Computed values

Formula; Case; Theory; Remark; Removal energy at the easiest site found, with any ligands taken from the surface [eV]
H-terminated Si0.5Ge0.5(100)-(2×1) (one H per dimer atom) after adsorption of 0.8 O atoms/nm²; removal of one surface atom as SiH(g), simulation cell with a 1.23 nm² cross-section parallel to the surface; r2SCAN+rVV10; "not checked against measurements; a rebuilt layer, which a real surface needn't reach; an upper bound; one random arrangement of the alloy"; 5.65
bare Ru(0001) following nitrogen adsorption, 1.3 × 10¹⁴ cm⁻² N added; removal of one surface atom as Ru(g), simulation cell with a 0.76 nm² cross-section parallel to the surface; r2SCAN+rVV10; "not checked against measurements; an upper bound"; 8.85
rearranged bare monoclinic HfO2(001) after replacement of 2.8 O/nm² with 2 Cl each; removal of one surface atom as HfCl4(g), simulation cell with a 1.05 nm² cross-section parallel to the surface; HSE06//r2SCAN+rVV10; "not checked against measurements; a rebuilt layer, which a real surface needn't reach; an upper bound"; 3.62
InP(110) surface carrying 16.3 adsorbed fluorine atoms per nm², with no adsorbates beforehand; removal of one surface atom as PF3(g), simulation cell with a 1.47 nm² cross-section parallel to the surface; HSE06//r2SCAN+rVV10; "not checked against measurements; a rebuilt layer, which a real surface needn't reach; an upper bound"; 0.05